Within HSE06, the point defect Rh_i in GaN (charge +2, spin 1/2, about Cs symmetry, nucleus: Ga with 4 N at 1.93 to 2.01 Å, 4.14 Å from the atom with the most spin, mean of 2 alike) (remark: the isotropic part lacks core polarization) is found to have a principal value of A(⁶⁹Ga) closest to zero of 27.5 MHz, a middle principal value of A(⁶⁹Ga) by magnitude of 27.6 MHz and a gallium-69 hyperfine parameter along the principal axis of strongest coupling of 32.9 MHz.